Calculated properties

crystal; space group; system; functional; remark; result
diamond cubic Si; Fd-3m; Al on Si's site next to interstitial Fe, net spin 4 μB at charge +1 and 3 μB at charge 0; r2SCAN; "one charge would lose its carrier to a band; the carrier changes its orbital on the way; from an extrapolated curve; such barriers missed their lab check, and real ones can be far lower"; classical electron trapping barrier from configuration-coordinate potential energy curves, defect charge +1 before capture 2.20 eV
β-Ga2O3; C2/m; N on O's site next to a vacancy of O, on the O site with 4 Ga neighbours at a mean 2.01 Å and the O site with 3 Ga neighbours at a mean 1.87 Å, net spin 1 μB at charge 0 and 0 μB at charge -1, in a metastable form at charge 0; HSE06; "one charge is never the lowest (negative U); such barriers missed their lab check, and real ones can be far lower"; "classical electron trapping barrier from configuration-coordinate potential energy curves, defect charge 0 before capture 0.05 eV; Marcus-theory energy barrier to electron capture, initial charge 0 0.08 eV"
4H-SiC; P63mc; Ti on Si's site next to a vacancy of Si, on the hexagonal site of Si and the quasi-cubic site of Si, net spin 3 μB at charge -1 and 2 μB at charge -2; HSE06; "the same atoms are lower as another defect; the spin is unsure; such barriers missed their lab check, and real ones can be far lower"; "classical electron trapping barrier from configuration-coordinate potential energy curves, defect charge -1 before capture 0.87 eV; Marcus-theory energy barrier to electron capture, initial charge -1 0.37 eV"
alpha-quartz SiO2; P3221; Hf on Si's site next to interstitial F, net spin 1 μB at charge 0 and 0 μB at charge -1, in a metastable form at charge 0; HSE06; "the carrier changes its orbital on the way; from an extrapolated curve; such barriers missed their lab check, and real ones can be far lower"; classical hole capture barrier at charge -1 from the configuration coordinate diagram 0.02 eV